First-principles data

At the r2SCAN meta-GGA level, Ag2CdSiTeSe3 in Cm (remark: signs depend on the cell's orientation) shows a second-harmonic generation coefficient d31 of 49.9 pm/V, a second-harmonic generation coefficient d11 of 34.1 pm/V, a second-harmonic generation coefficient d13 of 27.7 pm/V, a second-harmonic generation coefficient d33 of 14.6 pm/V, a second-harmonic generation coefficient d32 of -12.1 pm/V and a second-harmonic generation coefficient d12 of 6.45 pm/V.

At the r2SCAN meta-GGA level, copper selenate (CuSeO4) in C2/c (at 600 K) shows a median group velocity of heat-carrying phonons along the direction of lowest thermal conductivity of 1.5 km s⁻¹ and a median τph (heat carriers, lowest-κ direction) of 6.3 ps.